First-principles data

| formula | symmetry | theory | lowest optical phonon at the zone centre (negative if imaginary) [cm⁻¹] | mean lattice thermal conductivity at 300 K [W/(m K)] | lattice thermal conductivity across the c axis at 300 K [W/(m K)] | mean lattice thermal conductivity at 300 K with a single isotope of each element [W/(m K)] |
|---|---|---|---|---|---|---|
| ZnGaAsS | R3m | r²SCAN | 67.90 | 20.13 | 20.35 | 20.74 |